Within r²SCAN+rVV10, Ti substituting for Hg (TiHg) in wurtzite-stannite Cu2HgSiS4 (1 out of 4) is found to have a cell spin magnetic moment of 1.997 Bohr magnetons and a maximum site-projected spin moment of 1.488 Bohr magnetons.